DFT results

We ran DFT (r2SCAN) on the (105) surface of Sc2Au3 (I4/mmm) and found that its surface energy σ is 1.38 J/m2.